First-principles data

* MoWSeTe3, neutral tungsten monovacancy in a sheet, supercell size: 36 atoms: HSE06 (remark: doubtful) E_vac − E_CBM 4.8 eV
* Cu2PdSc2 (space group I4/mmm, No. 139), (100) facet, film 9.9 angstroms in thickness: PBEsol work function 3.8 eV
* Al4CuTi5 (space group P4/mmm, No. 123), (101) facet, film 5.5 angstroms in thickness: PET-OMat-S (machine-learned potential) surface formation energy 1.9 J m⁻²
* CrYO4F (space group C2/m, No. 12), substitutional nitrogen on the oxygen site (site 1 of 3), substituted fraction x = 1/16: GAM total magnetic moment per cell 1 Bohr magnetons, maximum local spin moment 0.603 Bohr magnetons
* As2SSe2 (space group R-3m): PBEsol+D3(BJ) volume per atom 21 Å³ per atom
* W3Ta5 (space group Im-3m, No. 229): RPA@r2SCAN formation enthalpy -0.1 eV atom⁻¹
* Al2CuNb (space group P4/mmm, No. 123): WC mean density of states in a window of roughly ±0.4 eV centred on EF 0.290 states/eV per atom
* WTa2N3 (space group P3, No. 143), neutral nitrogen monovacancy, 36-atom simulation cell, with respect to the elemental phases: HSE06 (remark: doubtful: it includes the strain energy of another functional's geometry) energy of formation 1.2 eV